## CH3NCCH2 on (010)-oriented ScSi with a mixed Sc/Si terminating layer (crystal axes chosen so that c < a < b)
rev-vdW-DF2 results
shortest C-Sc distance (adsorbate C, surface Sc): 2.65 angstrom
shortest C-Si distance (adsorbate C, surface Si): 1.90 angstrom
shortest N-Sc distance (adsorbate N, surface Sc): 2.30 angstrom
r_max(C–H), adsorbate-internal bonds: 1.11 angstrom
adsorbate C–C bond length: 1.42 angstrom
r_max(C–N), adsorbate-internal bonds: 1.46 angstrom

## Al(N(CH3)2)2(acac) adsorbed on the Al/Sc-terminated Al3Sc(111) surface, acac: acetylacetonate
rev-vdW-DF2 results
shortest C-Sc distance (adsorbate C, surface Sc): 2.63 angstrom
shortest H-Sc distance (adsorbate H, surface Sc): 2.22 angstrom
shortest C-Al distance (adsorbate C, surface Al): 2.43 angstrom
shortest O-Al distance (adsorbate O, surface Al): 1.92 angstrom
shortest N-Sc distance (adsorbate N, surface Sc): 2.35 angstrom
longest intra-adsorbate C-C bond length: 1.51 angstrom